Calculated properties

Ga₂CdSe₄ (P4̄2m), cell parameters taken from ZnGa₂Se₄ by evGW0@r²SCAN → calculated bandgap 2.5 eV; vs observed: unstrained Ga2CdSe4 (defect chalcopyrite, I-4): band gap 2.43 eV (298 K)